We ran r2SCAN+rVV10 on non-polar orthorhombic (Pbcn) HfO2 with Fe on 12.5% of the cation sites and compensating vacancies on 3.12% of the O sites (stress-free, one quasi-random Hf28Fe4O62 cell) and found that its volume per cation site is 35.62 Å³ and its net spin moment of the cell (from a start with parallel spins) is 20 μB.